DFT results

Within PET-OMAD-S+D3(BJ) (machine-learned potential), Hg2Zn3Se3Te2 [Cm] is found to have a ΔHf of -0.31 eV/atom.
Within vdW-DF2, Mo3Ti2Se7Te3 [P3m1] (remark: doubtful: it includes the strain energy of another functional's geometry) is found to have a ΔHf of -0.45 eV/atom.
orthorhombic Ru4NiCu3Al8 [Amm2, orthorhombic] was studied in DFT (PBEsol), where its ΔHf equals -0.54 eV/atom.
Within DFT (r2SCAN), trigonal Sn2ZrSe5Te [P3m1, trigonal] (remark: doubtful: it includes the strain energy of another functional's geometry) is found to have a ΔHf of -0.75 eV/atom.
triclinic C22H12Te4 [P-1, triclinic] was studied in vdW-DF2 (remark: doubtful: it relaxed to a cell whose proportions differ from the given one's by over 8%), where its ΔHf equals 0.01 eV/atom.
Within PET-OMat-S (machine-learned potential), NiCuAl4 [C2/m] is found to have a ΔHf of -0.22 eV/atom.
Within DFT (r2SCAN), Cu2HgSc2S5 [Cm] is found to have a ΔHf of -1.11 eV/atom.
Fe2AlB2 [Cmmm] was studied in DFT (PBEsol), where its ΔHf equals -0.46 eV/atom.
Within DFT (r2SCAN), rhombohedral LaZrO2 [R-3m, rhombohedral] is found to have a ΔHf of -2.84 eV/atom.
rhombohedral Al5P4Sb [R3m, rhombohedral] was studied in WC (remark: doubtful: it includes the strain energy of another functional's geometry), where its ΔHf equals -0.46 eV/atom.
cubic NbNi4Co [F-43m, cubic] was studied in DFT-LDA (remark: doubtful: it includes the strain energy of another functional's geometry), where its ΔHf equals -0.17 eV/atom.
Within DFT (PBEsol), rhombohedral Cr5Ga2C3 [R-3m, rhombohedral] is found to have a ΔHf of -0.16 eV/atom.
tetragonal Na6PNbS8 [P-4m2, tetragonal] was studied in DFT (PBEsol), where its ΔHf equals -0.95 eV/atom.
tetragonal TaZr4W5 [P4/mmm, tetragonal] was studied in PET-MAD-S 1.6 (machine-learned potential), where its ΔHf equals 0.22 eV/atom.
Within DFT-LDA, triclinic C12H10Cl2HgN2O4 [P-1, triclinic] (remark: doubtful: it includes the strain energy of another functional's geometry) is found to have a ΔHf of -0.44 eV/atom.
Within DFT (r2SCAN), hexagonal Cs2Zn2SbP [P-6m2, hexagonal] is found to have a ΔHf of -0.46 eV/atom.